Calculated properties

| Crystal | Case | Method | Remark | net areal density of Rh atoms added per cycle at 400 °C [atoms/nm²] |
|---|---|---|---|---|
| thermal ALD of Rh on Rh(111) from [RhCl(CO)2]2, then HI, then H2 | doses: 10 Pa for 2 s then 100 Pa for 10 s then 100 Pa for 10 s, with 5 s purges | a mean-field microkinetic model on optB88-vdW//rev-vdW-DF2 (worse than guessing on published processes) | this model missed its lab check; the model has no sink for the precursor's carbon, so any that stays limits growth; unlimited, CVD-like growth from an endless supply of gas | 170 |